Simulation summary

When Hg on Si's site in α-quartz SiO2 in P3221 (charge -1, spin 1/2, about C2 symmetry, nucleus: O with 1 Si at 1.59 Å and 1 Hg at 1.98 Å, 1.98 Å from the atom with the most spin, mean of 2 alike) is calculated with r²SCAN on HSE06 geometries, the quadrupole coupling eQVzz/h of ¹⁷O is -6.23 MHz and the net spin on the atom (in its Voronoi cell) is 0.123 electrons. We ran r²SCAN on HSE06 geometries on La substituting for Al complexed with Hf substituting for Al in α-Al2O3 (charge +2, spin 1/2, about C1 symmetry, nucleus: O with 4 Al at 1.85 to 1.97 Å, 2.58 Å from the atom with the most spin) and found that its quadrupole coupling eQVzz/h of ¹⁷O is 1.93 MHz and its net spin on the atom (in its Voronoi cell) is 0.034 electrons. We ran DD-PBE0 on HSE06 geometries on N substituting for O complexed with Li substituting for Mg in MgO (charge +1, spin 1/2, about C1 symmetry, nucleus: O with 6 Mg at 2.09 to 2.16 Å, 2.77 Å from the atom with the most spin) (remark: this charge is never the stable one; the sign means little, as η is near 1) and found that its quadrupole coupling eQVzz/h of ¹⁷O is -0.73 MHz. When Nb substituting for Zr complexed with Ge substituting for Zr in baddeleyite (ZrO2) (charge -2, spin 1/2, about C1 symmetry, nucleus: O with 1 Nb at 2.02 Å and 2 Zr at 2.11 to 2.16 Å, 2.02 Å from the atom with the most spin) is calculated with DD-PBE0 on HSE06 geometries (remark: the sign means little, as η is near 1), the quadrupole coupling eQVzz/h of ¹⁷O is 1.60 MHz. We ran r²SCAN on HSE06 geometries on Y substituting for Hf complexed with La substituting for Hf in monoclinic HfO2 (charge -1, spin 1/2, about C1 symmetry, nucleus: O with 3 Hf at 2.13 to 2.21 Å and 1 La at 2.43 Å, 4.44 Å from the atom with the most spin) (remark: this charge is never the stable one) and found that its quadrupole coupling eQVzz/h of ¹⁷O is 0.84 MHz and its net spin on the atom (in its Voronoi cell) is 0.018 electrons. We ran r²SCAN on HSE06 geometries on Al substituting for Zn complexed with Ag substituting for Zn in ZnO (charge +1, spin 1/2, about C1 symmetry, nucleus: O with 3 Zn at 1.95 to 1.97 Å and 1 Ag at 2.10 Å, 2.1 Å from the atom with the most spin) and found that its quadrupole coupling eQVzz/h of ¹⁷O is -2.10 MHz and its net spin on the atom (in its Voronoi cell) is 0.142 electrons. When B on Si's site next to P on Si's site in HfSiO4 in I41/amd (charge -1, spin 1/2, about C1 symmetry, nucleus: O with 1 P at 1.60 Å and 2 Hf at 2.21 to 2.28 Å, 1.6 Å from the atom with the most spin) is calculated with r²SCAN on HSE06 geometries (remark: this charge is never the stable one), the quadrupole coupling eQVzz/h of ¹⁷O is -5.59 MHz and the net spin on the atom (in its Voronoi cell) is 0.021 electrons. We ran r²SCAN on HSE06 geometries on Li substituting for Ga complexed with Be substituting for Ga in β-Ga2O3 (charge -2, spin 1/2, on the Ga site with 4 O at a mean 1.84 Å and the Ga site with 6 O at a mean 2.00 Å, about C1 symmetry, nucleus: O with 1 Be at 1.69 Å, 1 Ga at 1.88 Å and 1 Li at 2.26 Å, with the most spin) and found that its quadrupole coupling eQVzz/h of ¹⁷O is -11.9 MHz and its net spin on the atom (in its Voronoi cell) is 0.793 electrons.